First-principles data

r²SCAN predicts that CdGa4As4S (space group R3m) has a frequency of the strongest Raman-active phonon of 265 cm^-1, an area percentage of the strongest Raman peak of 30, a scattering efficiency per unit path length and solid angle of the strongest Raman peak of 2000 ×10⁻⁹ per cm per sr, a Raman efficiency summed over all modes of 6700 ×10⁻⁹ per cm per sr and an isotropic average of the electronic dielectric tensor of 10.33.